PBE predicts that monoclinic Ga6S7 (P21/m) (remark: doubtful: it includes the strain energy of another functional's geometry) has an enthalpy of formation of -0.5 eV/atom.